Simulation summary

Within PBEsol+DMFT, FePt$_2$Ni (P4/mmm, #123) is found to have a largest persistent d-electron local moment in the paramagnet of 2.508 μ_B and a largest instantaneous d-shell magnetic moment of 2.773 μ_B. NiGa$_2$S$_4$ (C2/m, #12) (-4.5% biaxial strain in the (001) plane) was studied in PBEsol+DMFT, where its largest persistent d-electron local moment in the paramagnet equals 0.990 μ_B and its largest instantaneous d-shell magnetic moment equals 1.295 μ_B.